DFT results

## wurtzite ZnO (P6_3mc, no. 186), N at an interstitial site (N_{i}), charge state +3
r2SCAN meta-GGA results
remark: such values missed their lab check, which had only other elements; metastable, as the same atoms form a lower defect
average initial-state Zn 2p core-level shift (CLS, binding-energy scale) from pristine bulk for 2 atoms in the shell 2.6 Å from the defect center, lower in value of the shell's 2 environments: 1.78 eV
initial-state Zn 2p core-level binding energy shift relative to the pristine crystal for an atom 2.6 Å from the defect center (higher value of 2 inequivalent site types at that distance): 2.64 eV
initial-state Zn 2p BE shift vs. pristine bulk (one atom, 2.7 Å from defect center): 0.98 eV
average change in zinc 2p binding energy from its perfect-crystal value for 2 atoms 2.8 Å from the defect center (initial-state approximation): 1.96 eV
initial-state Zn 2p BE shift vs. pristine bulk (one atom, 3.6 Å from defect center): 0.97 eV
average change in zinc 2p binding energy from its perfect-crystal value for 2 atoms 4.1 Å from the defect center (initial-state approximation): 2.00 eV